Computed values

bare Pt(111) surface, surface Pt atom (bonded to 9 Pt, and to C of the adsorbate; 0.1 Å above the adsorbate-free surface's top heavy atom) beside the adsorbed product of the step OMe* → H2C=O* + H* (earlier: OMe is adsorbed alone), coverage 0.94 per nm²; r2SCAN on r2SCAN+rVV10 geometries (remark: the program warned about the relaxation's electronic state; the product may have lower forms); ground-state q_Bader(Pt) 0.03 e; QTAIM charge of Pt in the presence of the core hole, including the hole's charge 0.07 e